{"compound": "amorphous Ti0.7Ga0.3O1.85 on 4H-SiC", "method": "r²SCAN with hybrid band edges", "remark": "a learned potential made the glass; this method failed a lab check: barrier for electrons", "conduction band offset (Ti0.7Ga0.3O1.85 minus 4H-SiC) [eV]": -0.134}
{"compound": "W(110) on LiGaO2(100) (β-NaFeO2 structure)", "method": "r²SCAN+rVV10 with HSE06 band edges", "Schottky barrier to the conduction band [eV]": 1.14}